DFT-r2SCAN run on L10 PdZn finished: λep⟨(ħω)²⟩ = 43.8 meV², ω_log (r2SCAN, with any SOC correction) = 13.2 meV
r2SCAN+rVV10 run on BaSiP2 in C2/c finished: B0 = 60 GPa
DFT-HSE06 run on orthorhombic AgInTeS in I212121 finished: computed energy band gap = 1.16 eV
DFT-r2SCAN run on monoclinic Lu2ZrO5 in C2/c finished: electronic dielectric permittivity εel (r2SCAN meta-GGA) = 4.06